First-principles data

We ran LDA on hexagonal PdTe (under uniaxial strain of +2.4% in the [1-100] direction, other dimensions fixed) (remark: doubtful) and found that its average Fermi velocity is 5.851 10⁵ m/s.
We ran PBEsol on intermetallic Ca$_{2}$Cu [#139] and found that its average Fermi velocity is 4.246 10⁵ m/s, its Voigt–Reuss–Hill shear modulus is 15.35 GPa, its Young's modulus (Voigt–Reuss–Hill average) is 39.04 GPa, its C$_{11}$ is 57.30 GPa, its C$_{12}$ is 15.83 GPa and its C$_{13}$ is 16.45 GPa.
We ran OFR2 on AlGa2Ge [P4/mmm] (remark: doubtful) and found that its average Fermi velocity is 11.60 10⁵ m/s.
When HfCd [P4/nmm] is calculated with AM05 (remark: doubtful), the average Fermi velocity is 4.623 10⁵ m/s.
We ran WC on intermetallic HfAuZnIn [#216] (remark: doubtful) and found that its average Fermi velocity is 4.599 10⁵ m/s.
When the zirconium sulfide ZrS [#129] is calculated with PBEsol (remark: doubtful), the average Fermi velocity is 5.092 10⁵ m/s.
We ran HSE06 on intermetallic Sr$_{2}$Ag [#139] (at the lattice parameters of Ba$_{2}$Ag) and found that its average Fermi velocity is 5.102 10⁵ m/s.
We ran PBEsol on intermetallic MoRu [#51] (remark: doubtful) and found that its average Fermi velocity is 3.600 10⁵ m/s.
When intermetallic Ru$_{3}$Ir [#25] is calculated with OFR2 (remark: doubtful), the average Fermi velocity is 5.458 10⁵ m/s.
When Pd3Zn [Pmmm] (on the lattice of Rh3Zn) is calculated with HSE06, the average Fermi velocity is 6.261 10⁵ m/s.
We ran optB88-vdW on intermetallic CuAg$_{2}$Pd [#139] (remark: doubtful) and found that its average Fermi velocity is 9.899 10⁵ m/s.
We ran r²SCAN-L on intermetallic NbZn [#11] (remark: doubtful) and found that its average Fermi velocity is 3.115 10⁵ m/s.
When intermetallic SrCuAg [#187] is calculated with rSCAN (remark: doubtful), the average Fermi velocity is 7.051 10⁵ m/s.
When intermetallic SrPb$_{2}$Bi [#123] (+1.6% (110) biaxial strain) is calculated with LDA (VWN), the average Fermi velocity is 6.339 10⁵ m/s.
We ran PBEsol on PtCoO2 [R-3m] (+1.2% biaxial strain in the (0001) plane) and found that its average Fermi velocity is 6.752 10⁵ m/s, its energy relative to the unstrained structure is 3.965 meV per atom and its average in-plane stress (tensile positive) is 5.234 GPa.
When MgCd2Sn [P4/mmm] is calculated with HSE06 (remark: doubtful), the average Fermi velocity is 13.14 10⁵ m/s.
We ran HSE06 on L12 Pt3Ag [Pm-3m] (-0.8% uniaxial strain along [001]) and found that its average Fermi velocity is 5.518 10⁵ m/s, its energy relative to the unstrained structure is 0.319 meV per atom and its stress along the uniaxial loading direction (positive for tension) is -0.775 GPa.
We ran WC on intermetallic MgZr$_{2}$Ti [#123] (remark: doubtful) and found that its average Fermi velocity is 2.823 10⁵ m/s.
When intermetallic Ti$_{2}$VAu [#123] is calculated with r2SCAN, the average Fermi velocity is 3.334 10⁵ m/s, the free-carrier plasma energy averaged over all directions is 4.893 eV, the ħω_p,ab is 5.296 eV, the c-axis unscreened plasma energy is 3.966 eV, the orientationally averaged ρλ figure of merit is 8.390 10⁻¹⁶ Ω m² and the ρ$_{0λ}$ within the basal plane is 7.334 10⁻¹⁶ Ω m².
When intermetallic SnCu [#166] is calculated with r2SCAN (remark: doubtful), the average Fermi velocity is 13.08 10⁵ m/s.
We ran r²SCAN+rVV10 on the tin telluride SnTe$_{2}$ [#164] (remark: doubtful) and found that its average Fermi velocity is 7.028 10⁵ m/s.
We ran SCAN on intermetallic Ta$_{2}$ZnAl [#139] (remark: doubtful) and found that its average Fermi velocity is 5.475 10⁵ m/s.
When ZrPdAuSn [F-43m] (on the lattice of ZrPdCuSn) is calculated with r2SCAN (remark: doubtful), the average Fermi velocity is 7.246 10⁵ m/s.
When cesium iridium sulfide (CsIrS2) [R-3m, No. 166] is calculated with LDA, the average Fermi velocity is 2.812 10⁵ m/s.
When intermetallic Zn$_{3}$Al [#12] (+2% (010) biaxial strain) is calculated with LDA (remark: doubtful), the average Fermi velocity is 13.37 10⁵ m/s and the energy relative to the unstrained structure is 4.621 meV per atom.
When intermetallic Hg$_{3}$Cu [#139] is calculated with r²SCAN+SOC (remark: doubtful), the average Fermi velocity is 10.17 10⁵ m/s.
We ran r2SCAN on intermetallic Y$_{2}$NiIn [#123] (remark: doubtful) and found that its average Fermi velocity is 4.756 10⁵ m/s.
We ran BEEF-vdW on the platinum germanide PtGe$_{2}$ [#225] (at the lattice parameters of PtSn$_{2}$) (remark: doubtful) and found that its average Fermi velocity is 6.904 10⁵ m/s.
When the indium antimonide InSb [#141] is calculated with vdW-DF-cx (remark: doubtful), the average Fermi velocity is 10.75 10⁵ m/s.
We ran SCAN+rVV10 on intermetallic Mg$_{2}$PdAg [#123] (remark: doubtful) and found that its average Fermi velocity is 9.432 10⁵ m/s.
We ran HSE06 on intermetallic BaY [#164] (remark: doubtful) and found that its average Fermi velocity is 2.280 10⁵ m/s.
We ran HSE06 on Ag [#166] (remark: doubtful) and found that its average Fermi velocity is 15.53 10⁵ m/s.